{"compound": "the reaction Rh(CH2CHCH2)(CO)2* → Rh(CH2CHCH2)(CO)* + CO* on Rh(111) precovered with 7.9 O per nm²", "system": "1.01 nm² cell", "method": "rev-vdW-DF2", "remark": "the saddle has no imaginary mode on a rigid slab; the layer rearranges into a higher form than its reference, and a lower one may exist; the search may have missed a lower arrangement of the layer", "Rh-C distance in the transition state (breaking bond) [Å]": 3.48, "net Bader charge on the adsorbate in the transition state [e]": 0.26, "zero-point correction to the forward barrier [eV]": -0.01}